Calculated properties

compound	method	remark	result
Ge23Te35Se42 glass	r²SCAN+rVV10	a learned potential made the glass	harmonic heat capacity (500 K) 0.259 J/(g K); harmonic heat capacity (600 K) 0.261 J/(g K)
42.9Al2O3-57.1ZrO2 glass (mol%)	r²SCAN+rVV10	a learned potential made the glass	density 4.25 g/cm³